According to MS-B86bl, Mn1 V2 (I4/mmm) (-1.5% equibiaxial strain in (110)) has a V/N of 12 Å^3/atom. At the PET-MAD-S 1.6 (machine-learned potential) level, A15 V3Ga ([110], [001] shear strain component = +3.6%) shows a strain-induced change in total energy of 2.256 meV atom⁻¹ and a shear stress σ_s of 1.477 GPa. At the r²SCAN level, Bi2 Ge1 K2 Sn1 (P3m1) shows a c44 of 13.27 GPa, an isotropic Poisson ratio (VRH) of 0.246, a polycrystalline longitudinal sound velocity of 2.845 km s⁻¹, a polycrystalline transverse sound velocity of 1.650 km s⁻¹ and a Θ_D (elastic) of 164.4 K. According to HSE06, Cu1 Pd4 (Fmmm) has a computed E_gap of 0.0 eV.